[r2SCAN with HSE06 band edges] Sr3WO6 (space group R-3), V on W's site, site 3a at 0 0 0 (remark: further charges may be stable): no-phonon line energy for electron trapping by the defect in charge state 0 = 3.33 eV, Franck–Condon relaxation energy on electron trapping by the 0 charge state = 1.32 eV, average vibrational quantum for electron capture by a centre of charge 0 = 53 meV, Huang–Rhys factor S (lower bound, electron capture, q = 0) = 24.7, classical electron capture barrier ΔEb (initial charge 0) = 0.77 eV, emission maximum assuming radiative electron capture by a center of charge 0 = 2.02 eV
[r2SCAN with HSE06 band edges] moissanite-6H (SiC), silicon vacancy, 2b position, fractional coordinates 1/3, 2/3, 0.17: no-phonon line energy for electron trapping by the defect in charge state +2 = 1.47 eV, Franck–Condon relaxation energy on electron trapping by the +2 charge state = 0.36 eV, average vibrational quantum for electron capture by a centre of charge +2 = 91 meV, Huang–Rhys factor S (lower bound, electron capture, q = +2) = 4.0, classical electron capture barrier ΔEb (initial charge +2) = 0.85 eV, emission maximum assuming radiative electron capture by a center of charge +2 = 1.11 eV